At the HSE06 level, Nb(Ge) in Ge (at the experimental lattice, charge -1, S = 1, approximate Td symmetry) shows a total spin population on the Ge atoms of 0.37 electrons and a total spin population on the Nb atoms of 1.63 electrons.